First-principles data

transition-state theory on optB88-vdW//r2SCAN+rVV10 (no better than guessing on published processes) gives the initial uptake of bis(ethylcyclopentadienyl)ruthenium after the inhibitor benzaldehyde (100 Pa; a layer with a one-molecule gap in each cell wherever it stays) on bare Ru(0001) vs. methylated a-SiO2 as a SiOCH model (2.8 nm⁻² Si-CH3, 1.4 nm⁻² OH) (gas-phase precursor at a pressure of 10 Pa) (remark: r2SCAN+rVV10 missed its lab check on sticking probabilities; first steps on ideal surfaces, not a film's selectivity; one patch of a glass that a learned potential made; the slab may have a lower form; this approach missed its lab check on selectivity; uptake on Ru(0001) may be too high; uptake on SiOCH is rough) a decadic logarithm of the uptake rate ratio r(Ru(0001))/r(SiOCH) at 250 °C of 14.6 and a decadic logarithm of the uptake rate ratio r(Ru(0001))/r(SiOCH) at 350 °C of 11.7.